First-principles data

Calculations on Y/V co-substituted Pca2₁ Hf₀.₅Zr₀.₅O₂ (Y on 9.38% of cation sites, V on 9.38% of cation sites) (zero stress, single Hf₁₃Zr₁₃Y₃V₃O₆₄ SQS, homogeneous polarization switching via Pbcm, O ions crossing the cation planes) with DFT (PBEsol) (remark: the same calculation in r2SCAN+rVV10 missed its lab check; the polar phase is strongly distorted; real films switch at far lower fields) yield an intrinsic coercive field from the maximum slope of the switching path, forward of 13.4 MV/cm and an Ec,int from the path's maximum slope, backward direction of 8.2 MV/cm.
With r2SCAN+rVV10, we obtain for the polar Pca2₁ phase of HfO₂ with 6.25 cat.% Mg and compensating vacancies on 3.12% of O sites (biaxially strained (-2%) (001) film, single Hf₃₀Mg₂O₆₂ SQS, coherent polarization reversal through the tetragonal structure) (remark: this method missed its lab check; the tetragonal structure is distorted; real films switch at far lower fields) an intrinsic coercive field from the maximum slope of the switching path, forward of 14.8 MV/cm and an Ec,int from the path's maximum slope, backward direction of 13.1 MV/cm.
With r2SCAN+rVV10, we obtain for the polar Pca2₁ phase of HfO₂ with 3.12 cat.% Be and compensating vacancies on 1.56% of O sites (biaxially strained (-2%) (001) film, single Hf₃₁BeO₆₃ SQS, coherent polarization reversal through the tetragonal structure) (remark: this method missed its lab check; the tetragonal structure is distorted; real films switch at far lower fields) an intrinsic coercive field from the maximum slope of the switching path, forward of 15.9 MV/cm and an Ec,int from the path's maximum slope, backward direction of 13.8 MV/cm.
Calculations on wurtzite BeO with Mg on 25% of the cation sites (stress-free, one quasi-random Be36Mg12O48 cell, uniform polarization reversal through the layered hexagonal structure) with DFT (PBEsol) (remark: the same calculation in r2SCAN+rVV10 missed its lab check; real films switch at far lower fields) yield an intrinsic coercive field from the maximum slope of the switching path, forward of 37.2 MV/cm and an Ec,int from the path's maximum slope, backward direction of 35.1 MV/cm.
Calculations on polar orthorhombic (Pca21) ZrO₂ ((101)-oriented layer strained biaxially by +3%, whole-crystal polarization flip in which oxygen goes through the planes of metal atoms, by way of Pbcm) with r2SCAN+rVV10 (remark: this method missed its lab check; real films switch at far lower fields) yield an intrinsic coercive field from the maximum slope of the switching path, forward of 16.4 MV/cm and an Ec,int from the path's maximum slope, backward direction of 16.5 MV/cm.
Calculations on wurtzite AlN with 33.3% Y on the cation sublattice (film orientation (0001), biaxial strain +2%, one Al₃₂Y₁₆N₄₈ SQS, switching path: uniform, via layered hexagonal) with DFT (PBEsol) (remark: the same calculation in r2SCAN+rVV10 missed its lab check; real films switch at far lower fields) yield an intrinsic coercive field from the maximum slope of the switching path, forward of 19.7 MV/cm and an Ec,int from the path's maximum slope, backward direction of 19.9 MV/cm.
With r2SCAN+rVV10, we obtain for La/Ta co-substituted Pca2₁ ZrO₂ (La on 6.25% of cation sites, Ta on 6.25% of cation sites) ((001) film, -2% biaxial strain, Zr₂₈La₂Ta₂O₆₄ SQS cell, homogeneous polarization switching via Pbcm with O crossing the cation planes) (remark: this method missed its lab check; real films switch at far lower fields) an intrinsic coercive field from the maximum slope of the switching path, forward of 13.0 MV/cm and an Ec,int from the path's maximum slope, backward direction of 12.1 MV/cm.
With DFT (r2SCAN), we obtain for wurtzite Al0.75Sc0.25N with Zn on 8.33% of the cation sites and Zr on 8.33% of the cation sites (stress-free, one quasi-random Al28Sc12Zr4Zn4N48 cell, uniform polarization reversal through the layered hexagonal structure) (remark: the same calculation in r2SCAN+rVV10 missed its lab check; real films switch at far lower fields) an intrinsic coercive field from the maximum slope of the switching path, forward of 12.8 MV/cm and an Ec,int from the path's maximum slope, backward direction of 12.2 MV/cm.
Calculations on HfO₂:(La,H) in the polar Pca2₁ phase, 6.25% cation-site La and 3.12% anion-site H (fully relaxed at zero stress, one Hf₃₀La₂O₆₂H₂ special quasirandom structure, uniform switching path that exchanges the polar and spacer layers) with DFT (r2SCAN) (remark: the same calculation in r2SCAN+rVV10 missed its lab check; real films switch at far lower fields) yield an intrinsic coercive field from the maximum slope of the switching path, forward of 14.9 MV/cm and an Ec,int from the path's maximum slope, backward direction of 10.1 MV/cm.
With DFT-LDA, we obtain for wurtzite GaN with 33.3% Lu on the cation sublattice (film orientation (0001), biaxial strain +1%, one Ga₃₂Lu₁₆N₄₈ SQS, switching path: uniform, via layered hexagonal) (remark: the same calculation in r2SCAN+rVV10 missed its lab check; real films switch at far lower fields) an intrinsic coercive field from the maximum slope of the switching path, forward of 24.4 MV/cm and an Ec,int from the path's maximum slope, backward direction of 24.4 MV/cm.
With DFT (PBEsol), we obtain for polar orthorhombic (Pca21) Hf0.5Zr0.5O2 ((011) film at -2% biaxial strain, one quasi-random Hf16Zr16O64 cell, uniform polarization reversal with oxygen crossing the cation planes, through Pbcm) (remark: the same calculation in r2SCAN+rVV10 missed its lab check; real films switch at far lower fields) an intrinsic coercive field from the maximum slope of the switching path, forward of 19.8 MV/cm and an Ec,int from the path's maximum slope, backward direction of 19.6 MV/cm.
Calculations on the polar Pca2₁ phase of Hf₀.₅Zr₀.₅O₂ with 3.12 cat.% Ba and compensating vacancies on 1.56% of O sites (biaxially strained (0%) (111) film, single Zr₁₆Hf₁₅BaO₆₃ SQS, coherent polarization reversal through the tetragonal structure) with DFT (PBEsol) (remark: the same calculation in r2SCAN+rVV10 missed its lab check; real films switch at far lower fields) yield an intrinsic coercive field from the maximum slope of the switching path, forward of 12.0 MV/cm and an Ec,int from the path's maximum slope, backward direction of 6.1 MV/cm.
With DFT (r2SCAN), we obtain for the polar Pca2₁ phase of Hf₀.₅Zr₀.₅O₂ with 6.25 cat.% Pr and compensating vacancies on 1.56% of O sites (no applied stress, one quasirandom Hf₁₅Zr₁₅Pr₂O₆₃ supercell, single-domain homogeneous reversal by way of the T phase (P4_2/nmc)) (remark: the same calculation in r2SCAN+rVV10 missed its lab check; the tetragonal structure is distorted; real films switch at far lower fields) an intrinsic coercive field from the maximum slope of the switching path, forward of 14.0 MV/cm and an Ec,int from the path's maximum slope, backward direction of 9.9 MV/cm.
With DFT-LDA, we obtain for the polar Pca2₁ phase of ZrO₂ with 6.25 cat.% In and compensating vacancies on 1.56% of O sites (biaxially strained (-2%) (111) film, single Zr₃₀In₂O₆₃ SQS, coherent polarization reversal through the tetragonal structure) (remark: the same calculation in r2SCAN+rVV10 missed its lab check; real films switch at far lower fields) an intrinsic coercive field from the maximum slope of the switching path, forward of 9.8 MV/cm and an Ec,int from the path's maximum slope, backward direction of 9.1 MV/cm.
With r2SCAN+rVV10, we obtain for the polar Pca2₁ phase of HfO₂ with 6.25 cat.% Y and compensating vacancies on 1.56% of O sites ((001) film, -3% biaxial strain, Hf₃₀Y₂O₆₃ SQS cell, homogeneous polarization switching via Pbcm with O crossing the cation planes) (remark: this method missed its lab check; real films switch at far lower fields) an intrinsic coercive field from the maximum slope of the switching path, forward of 19.4 MV/cm and an Ec,int from the path's maximum slope, backward direction of 18.5 MV/cm.
With DFT-LDA, we obtain for polar orthorhombic (Pca21) ZrO2 with uncompensated vacancies on 3.12% of the O sites ((001) film at +2% biaxial strain, Zr32O62 cell, uniform polarization reversal with oxygen crossing the cation planes, through Pbcm) (remark: the same calculation in r2SCAN+rVV10 missed its lab check; real films switch at far lower fields) an intrinsic coercive field from the maximum slope of the switching path, forward of 10.5 MV/cm and an Ec,int from the path's maximum slope, backward direction of 10.4 MV/cm.